Calculated properties

NH2⁺ + ZnF + 2e⁻ fragmentation channel of gas-phase ZnF(NH2) under electron impact by r2SCAN-D4//ωB97X-D3(BJ) (remark: not checked against measurements) → thermochemical threshold Eth(0 K) 14.43 eV
the gas-phase dissociative ionization e⁻ + benzotriazole → C6H4N3⁺ (SMILES c1ccc2c(c1)[N]N=N2) + H + 2 e⁻ by B2GP-PLYP-D3(BJ)//ωB97X-D3(BJ) (remark: this method's mean absolute error is over its lab check's limit; a ground state's spin is unsure) → thermochemical threshold Eth(0 K) 13.48 eV
ionizing collision of an electron with a free SO2F molecule producing SOF + O⁺ + 2e by CCSD(T)//ωB97X-D3(BJ) (remark: not checked against measurements) → thermochemical threshold Eth(0 K) 17.12 eV
the gas-phase dissociative ionization e⁻ + SnMe2Br → SnMeBr⁺ + CH3 + 2 e⁻ by r2SCAN-D4//ωB97X-D3(BJ) (remark: not checked against measurements) → thermochemical threshold Eth(0 K) 9.59 eV
the gas-phase ion-pair formation e⁻ + MoO2(Me-amd)2 → MoO(Me-amd)2⁺ + O⁻ + e⁻, Me-amd: N,N'-dimethylacetamidinato by ωB97M-V//ωB97X-D3(BJ) (remark: not checked against measurements) → thermochemical threshold Eth(0 K) 9.08 eV
gas-phase dissociative electron attachment e⁻ + OEt → MeCHO + H⁻, parent molecule: ethoxyl radical by r2SCAN-D4//ωB97X-D3(BJ) (remark: not checked against measurements; a structure keeps a stray imaginary mode) → thermochemical threshold Eth(0 K) 0.18 eV
loss of F⁻ from CoF(OH) on gas-phase electron attachment to leave neutral Co(OH) by B2GP-PLYP-D3(BJ)//ωB97X-D3(BJ) (remark: not checked against measurements; an electronic state is unsure) → thermochemical threshold Eth(0 K) 2.18 eV
gas-phase dissociative electron attachment e⁻ + Te(iPr)F → Te(iPr) + F⁻ by PBE0-D3(BJ)//ωB97X-D3(BJ) (remark: not checked against measurements; a structure keeps a stray imaginary mode) → thermochemical threshold Eth(0 K) 0.26 eV
gas-phase dissociative ionization e⁻ + Te(iPr)Cl → Te(iPr)⁺ + Cl + 2 e⁻ by PBE0-D3(BJ)//ωB97X-D3(BJ) (remark: not checked against measurements) → thermochemical threshold Eth(0 K) 10.75 eV
the gas-phase ion-pair formation e⁻ + SeOBr → SeBr⁺ + O⁻ + e⁻ by r2SCAN-D4//ωB97X-D3(BJ) (remark: not checked against measurements) → thermochemical threshold Eth(0 K) 11.65 eV
gas-phase dissociative electron attachment e⁻ + Si(CH2tBu)Cl3 → SiCl3 + CH2tBu⁻ by PBE0-D3(BJ)//ωB97X-D3(BJ) (remark: not checked against measurements) → thermochemical threshold Eth(0 K) 3.73 eV
gas-phase dissociative ionization e⁻ + CH2NH2 → CH2=NH⁺ + H + 2 e⁻, parent molecule: aminomethyl radical by ωB97M-V//ωB97X-D3(BJ) (remark: not checked against measurements) → thermochemical threshold Eth(0 K) 11.43 eV
gas-phase dissociative ionization e⁻ + ZnEt(tBu) → Zn(tBu) + C2H5⁺ + 2 e⁻ by ωB97M-V//ωB97X-D3(BJ) (remark: not checked against measurements) → thermochemical threshold Eth(0 K) 10.69 eV
gas-phase dissociative electron attachment e⁻ + HtBu-amd → (CH3)2CNHC(CH3)NC(CH3)3 + CH3⁻, parent molecule: N,N'-di-tert-butylacetamidine by ωB97M-V//ωB97X-D3(BJ) (remark: not checked against measurements) → thermochemical threshold Eth(0 K) 3.48 eV
gas-phase dissociative electron attachment e⁻ + ZnCl(Me-amd) → Zn(Me-amd)⁻ (rearranged) + Cl, Me-amd: N,N'-dimethylacetamidinato by B2GP-PLYP-D3(BJ)//ωB97X-D3(BJ) (remark: not checked against measurements) → thermochemical threshold Eth(0 K) 3.29 eV
gas-phase dissociative ionization e⁻ + SnMe3(NMe2) → SnMe2(NMe2)⁺ + CH3 + 2 e⁻ by B2GP-PLYP-D3(BJ)//ωB97X-D3(BJ) (remark: not checked against measurements) → thermochemical threshold Eth(0 K) 8.68 eV